First-principles data

compound; space group; system; functional; remark; result
one adsorbed Cu atom on a (110)-oriented Mo substrate compressed by 1.5% along both in-plane directions; -; -; r²SCAN+rVV10; -; "nearest-neighbour distance to Mo at the preferred adsorption site 2.51 Å; height above the topmost atom of the clean surface at the most stable adsorption site 1.93 Å; Bader charge at the most stable site -0.25 e; size of the adatom's Hirshfeld spin moment at its lowest-energy binding site 0.00 Bohr magnetons"
isolated neutral He–As atom pair; -; lowest-energy electronic solution found, vs. two non-interacting atoms; scalar-relativistic Hartree-Fock; not checked against measurements; "interatomic potential at 0.3 Å 554.3 eV; interatomic potential at 0.35 Å 385.3 eV; interatomic potential at 0.4 Å 280.4 eV; interatomic potential at 0.45 Å 210.9 eV; interatomic potential at 0.5 Å 161.7 eV; interatomic potential at 0.6 Å 96.90 eV"
quartz (silica); P3_221; boron substituting for silicon neighboring potassium in an interstitial position (B_Si–K_i), charge 0, C1 symmetry, local vibrational mode: the highest of 2, in a phonon gap; HSE06 at r²SCAN's lattice; "its lab check passed, but had no case like this; the structure may be metastable in r2SCAN"; vibrational frequency in the harmonic approximation 981 cm^-1
amorphous In-Ga-Zn oxide (In:Ga:Zn = 2:1:3); -; Zn atom (bonded to 5 O at 1.99 to 2.20 Å), defect-free, quenched sample 2; r²SCAN with semicore states; "such values missed their lab check; a learned potential made the glass"; C_Q (e²qQ/h) of ⁶⁷Zn 17.4 MHz
dissociation of adsorbed Co(CH2CHCH) into Co* and CH2CHCH* on Co(0001); -; -; RPBE//rev-vdW-DF2; this method puts whole depositions too far uphill; ΔE_rxn (species adsorbed separately) -0.11 eV
reduced-density amorphous InGaZnO4 (ρ = 5.53 g cm⁻³); -; O atom (neighbours Ga at 1.77 Å (which has 4 O), Zn at 1.91 Å (4 O), Zn at 1.94 Å (5 O)), no defects, quench #2, broadening = 1 eV, energy calibrated to expt. ZnO peak; r²SCAN with a full core hole; "not checked against measurements; a learned potential made the glass"; "oxygen K-edge photoabsorption cross section at peak 1 of 2 1.23 Mb; O K-edge XAS peak cross-section (peak 2 of 2) 1.00 Mb"
silver at the coincidence-lattice interface between the (001) faces of Mo and TiN; -; 0.79 nm² of interface per solute atom, surface cell ratio 8:9, relative rotation 45°, residual TiN strain -0.7% / -0.7%; RPBE; "the same calculation in r2SCAN missed its lab check; an idealized interface, with no sites tried inside the TiN"; Δ(2γ_int) per solute atom in the Rice-Wang model, solute on the TiN fracture surface (negative = embrittling) 1.30 eV
bare Rh(111); -; "C atom (bonded to H and 2 C, and to Rh of the surface; one of 6 alike) of intact adsorbed benzene, coverage 1.01 per nm²"; r²SCAN ΔSCF on r²SCAN+rVV10 geometries; its lab check passed, but had no case like this; binding energy of the C 1s photoemission line (zero at the Fermi level, calibrated using one measured line) 284.30 eV
Si(111):H (1 H per topmost Si); -; ordered monolayer of the alkyne C10H18 (Si-H* + R-C≡CH → Si-CH=CHR*, R = octyl); r²SCAN+rVV10 on rev-vdW-DF2 geometries; "not checked against measurements; a small difference, which magnifies errors"; "reaction energy per additional molecule as coverage goes from 3.13 to 3.91 nm⁻² (negative if favourable) -3.3 eV; reaction energy per additional molecule as coverage goes from 3.91 to 5.21 nm⁻² (negative if favourable) -1.4 eV"
the Σ37 (610)[001] symmetric tilt grain boundary in rock-salt MgO; -; -; DFT-HSE06; from thin grains and few k-points, so it can be tenths of an eV off; "calculated band-gap energy 5.09 eV; highest filled level measured from the bulk valence band maximum 0.02 eV; lowest unoccupied level relative to the bulk conduction band minimum -1.44 eV"
elementary step SiH3N(C(CH3)(NCH3))(CH3)* → SiH2N(C(CH3)(NCH3))(CH3)* + H* on the (10-15) surface of ruthenium; -; -; rev-vdW-DF2; not checked against measurements; ΔE_rxn (species adsorbed separately) -0.28 eV
antipolar orthorhombic Hf0.5Zr0.5O2 (Pbca) with 6.25% of the cations replaced by Sc and 3.12% of the anions by F; -; no applied stress, one SQS realization with cell contents Hf15Zr15Sc2O62F2; r²SCAN+rVV10; not checked against measurements; total energy relative to the ferroelectric orthorhombic phase (Pca21) -15.5 meV per formula unit